First-principles data

formula	symmetry	case	functional	remark	result
amorphous In-Ga-Zn oxide (In:Ga:Zn = 2:3:1)	-	O atom (neighbours Ga at 1.80 Å (which has 4 O), Ga at 1.98 Å (5 O), In at 2.16 Å (4 O); 3.56 Å from the defect) at an O vacancy (charge +1; the missing O was bonded to 1 In, 1 Ga and 1 Zn; nearest metals Ga at 1.7 Å, Zn at 2.0 Å, In at 2.1 Å, In at 3.2 Å and Zn at 3.5 Å)	LAK on r2SCAN geometries	not checked against measurements; a learned potential made the glass; this form is never the stable one in HSE06	isotropic ¹⁷O hyperfine coupling -31.8 MHz; principal ¹⁷O hyperfine value (smallest in size) -23.0 MHz; principal ¹⁷O hyperfine value (middle in size) -23.1 MHz; principal ¹⁷O hyperfine value (largest in size) -49.3 MHz
atomic N adsorbed on fluorinated bixbyite In2O3(111), with 3.4 bridging F per nm²	-	adsorbate surface density 0.56 × 10¹⁸ m⁻²	RPBE-D3//r2SCAN+rVV10	not checked against measurements; the gap nearly closes, so it's sensitive to the cell and method; a bond of the surface opens	adsorption energy (negative if bound) -1.98 eV; adsorption energy (against half a free N2 molecule) 3.07 eV
H-doped perovskite SrHfO3 (2 interstitial H, 1 Sr-site vacancy in 8 formula units)	-	lowest-energy configuration found, zero stress, space group Pm, pseudocubic axes a ≤ b ≤ c, single-domain response at 0 K and constant strain	LDA	not checked against measurements	permittivity between fields of ±1 MV/cm (along a) 26.9; polarization induced by 1 MV/cm (along a, in the stiffer sense) 2.26 μC/cm²; energy density stored at 1 MV/cm (along a, in the stiffer sense) 1.13 J/cm³; polarization induced by 1 MV/cm (along a, in the softer sense) 2.33 μC/cm²; energy density stored at 1 MV/cm (along a, in the softer sense) 1.17 J/cm³
bare Cu(111)	-	bis(ethylcyclopentadienyl)ruthenium adsorbed, 0.88 nm² cell, gas at 10 Pa	transition-state theory on rev-vdW-DF2//r2SCAN+rVV10	this method missed its lab check on desorption	log10 of the equilibrium fractional coverage by the intact molecule, ignoring reactions (250 °C) -4.6
an O vacancy in amorphous In-Ga-Zn oxide (In:Ga:Zn = 1:2:1)	-	171-atom sample no. 2	r²SCAN	a learned potential made the glass; not checked against measurements; the RPA puts such levels lower in energy; corrected for the glass's own relaxation	transition level below conduction band (+2/0, between each charge's most stable site) -0.45 eV
gas-phase reaction GeBr4 + H2S → GeBr3(SH) + HBr	-	-	r2SCAN-D4//PBE0-D3(BJ)	not checked against measurements	reaction enthalpy at 298 K 22.9 kJ/mol
LiPt7	Fm-3m	-	TASK	not checked against measurements	Fermi surface area summed over both spins 56.8 Å⁻²; mean Fermi velocity 5.57 ×10⁵ m/s; density of states at the Fermi level 1.13 states/(eV atom)
Ru(acac)2(CO)2/NH3 thermal ALD process for Ru on Ru(10-15)	-	doses: 10 Pa for 2 s then 100 Pa for 10 s, with 5 s purges, acac: acetylacetonate	a mean-field microkinetic model on optB88-vdW//rev-vdW-DF2 (worse than guessing on published processes)	this model missed its lab check; every site acts as a step edge in the model; the precursor already loosens a ligand as it lands; the model has no sink for the precursor's carbon, so any that stays limits growth; no growth of Ru, with solid C favoured; that may be false, as this functional puts deposition too far uphill	net Ru growth per cycle (100 °C) 0.00 atoms/nm²; net Ru growth per cycle (200 °C) 0.00 atoms/nm²; net Ru growth per cycle (300 °C) 0.00 atoms/nm²; net Ru growth per cycle (400 °C) 0.078 atoms/nm²